First-principles data

- pseudobrookite Sc2TiO5: PBEsol hole effective mass (harmonic mean over directions) 1.379 m_0, VRH shear modulus G 66.33 GPa, Young's modulus (Voigt–Reuss–Hill average) 176.4 GPa, Poisson's ratio ν_H in the Hill approximation 0.330, isotropic aggregate V_P 8.445 km/s
- cubic cesium barium iridium hydride (CsBaIrH6) (F-43m, cubic): vdW-DF (remark: doubtful) hole effective mass (harmonic mean over directions) 7.888 m_0
- Se3S5 (P1): r²SCAN+D3(BJ) (remark: doubtful) hole effective mass (harmonic mean over directions) 0.396 m_0
- trigonal As2 S6 Sr1 (P-31m, trigonal): TM (remark: doubtful) hole effective mass (harmonic mean over directions) 0.656 m_0
- trigonal Pb5 S4 Se2 Sn1 (P-3m1, trigonal): r²SCAN (remark: doubtful) hole effective mass (harmonic mean over directions) 0.127 m_0
- monoclinic Cd4 S3 Te1 (Cm, monoclinic): BLYP (remark: doubtful) hole effective mass (harmonic mean over directions) 0.267 m_0
- rhombohedral Mg1 P1 Se3 (R-3, rhombohedral), atomically thin sheet, layer count 1: rVV10 hole effective mass (harmonic mean over directions) 0.554 m_0
- trigonal magnesium tin cobalt fluoride (MgSnCoF6) (P312, trigonal): r²SCAN hole effective mass (harmonic mean over directions) 3.596 m_0, maximum spin magnetic moment on a single atom 2.691 μB
- orthorhombic cesium rubidium gold oxide (CsRb3Au4O4) (Imm2, orthorhombic): PBEsol (remark: doubtful) hole effective mass (harmonic mean over directions) 4.463 m_0
- monoclinic Br4 Cl4 Hf1 Zr1 (P2, monoclinic): HSE06+D3(BJ) (remark: doubtful) hole effective mass (harmonic mean over directions) 1.491 m_0
- Pb4SnS4Se (Imm2): HISS+SOC (remark: doubtful: the gap is so narrow that the bands may be inverted) hole effective mass (harmonic mean over directions) 0.071 m_0
- monoclinic Pb3 S2 Te3 Zn2 (Cm, monoclinic): r²SCAN+rVV10 hole effective mass (harmonic mean over directions) 0.542 m_0
- MgIn2SiO6 (I4/m): PBEsol (remark: doubtful) hole effective mass (harmonic mean over directions) 2.384 m_0
- LiH4AsCO3 (P21/c): r²SCAN+D3(BJ) hole effective mass (harmonic mean over directions) 5.092 m_0
- CdMgHg2S3Se (Pm): optB88-vdW hole effective mass (harmonic mean over directions) 0.192 m_0
- trigonal Cd1 S2 Se4 Zn5 (P31m, trigonal): MGGAC hole effective mass (harmonic mean over directions) 0.446 m_0